| compound | system | functional | remark | C_Q (e²qQ/h) of ⁷¹Ga [MHz] | EFG asymmetry parameter η |
|---|---|---|---|---|---|
| InGaZnO4 quenched into the amorphous state at 3 K ps⁻¹ | Ga atom (with a share of the trapped electrons; neighbours O at 1.86, 1.91 and 1.93 Å; nearest metal In at 2.80 Å; 1.83 Å from the defect) at an O vacancy holding one H (charge -1; as H on metal; the missing O was bonded to 1 In, 1 Ga and 1 Zn; nearest metals In at 1.7 Å, Ga at 1.8 Å, Zn at 2.1 Å, Zn at 2.8 Å and Ga at 3.1 Å) | HSE06 on r²SCAN geometries | such values missed their lab check; a learned potential made the glass; metals trap two of the electrons, and in HSE06 such forms are almost never as stable as charge +1 | 8.9 | 0.71 |